Computed values

The point defect O_i in zinc oxide (ZnO) (μ_tot(q = +1) = 1 μB, μ_tot(q = 0) = 0 μB) was studied in r2SCAN + one-dimensional multiphonon theory with HSE06 coupling (remark: one charge would lose its carrier to a band; from an extrapolated curve; other routes probably dominate; such values missed their lab check badly, and real capture can be far faster), where its σn (direct multiphonon, 300 K, q = +1) equals 3.3e-18 cm².